DFT results

Q: What does PET-MAD-S 1.6+D3(BJ) (machine-learned potential) give for TiSn2S4Se2 (space group P-3m1) (biaxially strained by +0.8% in the (0001) plane)?
A: The ΔE vs. the undeformed cell is 1.375 meV per atom and the mean in-plane stress σ∥ (positive = tensile) is 1.192 GPa.

Q: What does PET-OMat-S+D3(BJ) (machine-learned potential) give for GaInAl2N4 (space group P4/mmm)?
A: The c44 is 172.7 GPa, the Voigt-Reuss-Hill Poisson ratio ν_VRH is 0.216, the longitudinal acoustic velocity (polycrystalline average) is 7.868 km s⁻¹, the transverse wave speed cT in a polycrystalline solid is 4.737 km s⁻¹ and the θD from the mean sound velocity is 727.2 K.

Q: What does PBE give for hexagonal Li3P (space group P63/mmc) (remark: doubtful; without LO-TO splitting)?
A: The top zone-centre optical mode is 481 1/cm.

Q: What does MACE-MPA-0 (machine-learned potential) give for Y4BiAsO4 (space group C2/m) (ε = -4.5% along [010], all other strain components zero)?
A: The ΔE vs. the undeformed cell is 17.31 meV per atom and the applied uniaxial stress (σ > 0 for tension) is -6.402 GPa.

Q: What does PBEsol+SOC give for Ge7Se6Te (space group C2/m) (external pressure of 3 GPa) (remark: doubtful: so small a gap may close between the k-points)?
A: The calculated bandgap energy is 0.1 eV.

Q: What does PBEsol give for TiHf2NbSi4 (space group Pmmm)?
A: The min. optical phonon freq. at Γ (imag. as negative) is 58.85 1/cm.

Task: estimate the PET-MAD-S 1.6 (machine-learned potential) result for rocksalt scandium mononitride (space group Fm-3m) (uniaxial strain ∥ [001]: +1.5%).
Answer: min. optical phonon freq. at Γ (imag. as negative) 318.1 1/cm

Q: What does PBE give for ZnAl6SiN8 (space group Pm) (biaxially strained by -1.5% in the (010) plane)?
A: The mean atomic volume is 10 A^3/atom.

Q: What does r2SCAN give for Zn3P2 (space group Pn-3m)?
A: The formation enthalpy is -0.1 eV atom⁻¹.
As measured, Zn3P2 (tetragonal, P42/nmc) has a formation enthalpy of -39.5 kcal/mol, or -0.343 eV/atom (298 K, from red phosphorus).

Q: What does PET-OMat-S (machine-learned potential) give for FeAlO3 (space group R32) (external pressure of 4 GPa) (remark: without LO-TO splitting)?
A: The top zone-centre optical mode is 684 1/cm.

Q: What does PBE give for Ni3AgCu2Ge2 (space group Pmm2)?
A: The ρ is 8.856 g/cc, the ⟨dNN⟩ is 2.532 Å, the unit-cell edge length a is 4.116 Å, the b is 5.495 Å, the cell length c is 4.611 Å and the average distance from the Ge site to its 12 nearest neighbors is 2.651 Å.

Q: What does r2SCAN give for ThRu2Sn2 (space group I4/mmm)?
A: The mean atomic volume is 22 A^3/atom.

Q: What does PBE give for TiVGe2 (space group Pmmm) (at 6 GPa)?
A: The density of states within about 0.2 eV of the Fermi energy is 0.721 states/eV per atom.

Q: What does CHGNet 0.3.0 (machine-learned potential) give for Cu2NiTi3S8 (space group R-3m) (biaxially strained by +0.8% in the (0001) plane)?
A: The ΔE vs. the undeformed cell is 0.618 meV per atom and the mean in-plane stress σ∥ (positive = tensile) is 0.693 GPa.

Task: estimate the LDA result for InAl2Sb3 (space group I-4m2) (remark: doubtful).
Answer: static dielectric constant κ 15

Task: estimate the MACE-MPA-0 (machine-learned potential) result for Fe3Ni2Co3Ga2 (space group P4mm) (remark: without LO-TO splitting).
Answer: top zone-centre optical mode 245 1/cm